Ru monomer at a close-packed step on Cu(100) by RPBE (remark: the adatom is metastable, as it's lower once it enters or rearranges the surface) → energy at the step's foot relative to the terrace -0.482 eV